{"formula": "LaRh3Ge2", "sg": "P6/mmm, no. 191", "case": "(11-21) facet", "xc": "r2SCAN+rVV10", "electron work function [eV]": 4.25}
{"formula": "Na2ZnNb(PO4)3", "sg": "Cc, no. 9", "case": "gap: HSE06, wavelength: 589, thickness: 500", "xc": "an independent-particle absorption spectrum (r2SCAN, shifted to HSE06's gap)", "theoretical energy of the absorption threshold above the fundamental gap [eV]": 0.10, "n(589 nm)": 1.76, "birefringence (λ = 589 nm)": 0.016}
{"formula": "AlB2", "sg": "P6/mmm, no. 191", "case": "(0001) facet", "xc": "PBEsol", "electron work function [eV]": 4.77}
{"formula": "cubic In2O3", "lab value": "band gap = 2.9 eV (bixbyite, direct)", "xc": "HSE06", "theoretical bandgap [eV]": 2.63}